Formula  Case  Functional  Remark  Result
peracetic acid (PAA) oxidation of the Si–Si bond of the Si model cluster SiH$_2$(OH)–SiH$_2$SiH$_3$ in aqueous solution  multistep oxidation in 1 M etchant with 3 extra explicit solvent waters  LC-ωPBE-D3(BJ)/SMD//B3LYP-D4  this method missed its lab check  G$_{rel}$ of the reactant complex (RC) at 25 °C, with the infinitely separated reactants set to zero 17.7 kJ/mol; ΔG(separated reactants → TS1) for Si-O formation with 3 H transfers at 25 °C 74.8 kJ/mol; free energy of the adduct intermediate relative to the isolated reactants at 25 °C 73.2 kJ/mol; Gibbs free energy of TS2 (Si–O bond formation, Si–Si and O–O bond cleavage) relative to the separated reactants at 25 °C 103.4 kJ/mol; G$_{rel}$ of the product complex (25 °C, reference: infinitely separated reactants) -502.7 kJ/mol
aqueous-phase peracetic acid oxidation of the Ge-Si bond in a Ge(GeH$_3$)(SiH$_3$)(OH)-SiH$_3$ cluster representing SiGe  multistep oxidation in 1 M etchant with 3 extra explicit solvent waters  ωB97M-V/SMD//B3LYP-D4  this method missed its lab check  G$_{rel}$ of the reactant complex (RC) at 25 °C, with the infinitely separated reactants set to zero 12.0 kJ/mol; free energy of the Si–O bond-forming transition state TS1 relative to the isolated reactants at 25 °C 83.1 kJ/mol; free energy of INT1 (bond still intact) relative to isolated reactants at 25 °C 71.1 kJ/mol; Gibbs energy of the second intermediate relative to the separated reactants (with the bond whole, 25 °C) 56.1 kJ/mol; Gibbs energy of the third transition state relative to the separated reactants (Ge-O forms, Ge-Si breaks and O-O breaks, 25 °C) 69.3 kJ/mol; G$_{rel}$ of the product complex (25 °C, reference: infinitely separated reactants) -432.6 kJ/mol